DFT results

## La$_{6}$P$_{5}$Se in C2/m, monoclinic
r2SCAN+rVV10 results
electrons per atom (filled shells, La 5d): 1.9
electrons per atom (filled shells, La 4f): 0.2
band centre from the Fermi level (filled shells, La 4f): -2.03 eV
electrons per atom (filled shells, P 3p): 3.9
band centre from the Fermi level (filled shells, P 3p): -2.24 eV
electrons per atom (filled shells, Se 4p): 4.5

## SrPbS$_{2}$ in P4/mmm, tetragonal
r2SCAN+rVV10 results
electron mass (in the ab plane): 0.14 m_e
electron mass (along c): 0.75 m_e

## Rb$_{3}$H$_{2}$I$_{3}$ in P$\bar{1}$, triclinic
r2SCAN+rVV10 results
mean Bader charge (Rb): 0.83 e
mean Bader charge (H): -0.02 e
mean Bader charge (I): -0.81 e

## NaAgCO3 in C2/c
r²SCAN results
electron mass (at 7° from the normal to the bc plane): 1.1 m_e
electron mass (at 7° from c): 2.6 m_e
electron mass (along b): 2.7 m_e

## Zr$_{2}$CuAu in Pmma, orthorhombic
r²SCAN results
resistivity times mean free path along worst axis: 16.8 ×10⁻¹⁶ Ω m²

## C$_{18}$H$_{20}$N$_{2}$O$_{6}$S$_{2}$ in C2, monoclinic
r2SCAN+rVV10 shifted to the HSE06 gap results
refractive index at 589 nm (along a): 1.67
refractive index at 589 nm (along b): 1.70
refractive index at 589 nm (perpendicular to the ab plane): 1.84

## NaV$_{3}$Cl$_{8}$ in R$\bar{3}$m, rhombohedral
HSE06 results
calculated band gap: 0.0 eV

## YGaSn$_{2}$ in P4/mmm, tetragonal
r²SCAN results
reflectance (450 nm): 70 %
reflectance (550 nm): 73 %
reflectance (633 nm): 73 %
reflectance (650 nm): 74 %